ordered Cs0.5Li0.5F (space group C2/c) / r²SCAN+rVV10 / net spin moment: 0.00 μB per atom
ScHf2O6 (space group P42/mnm) / DFT (PBE) / net spin moment: 0.08 μB per atom
Ag3PO4 (space group R3c) / DFT (r2SCAN) / net spin moment: 0.00 μB per atom
KCuVSe3 (space group Cmcm) / DFT (r2SCAN) / net spin moment: 0.23 μB per atom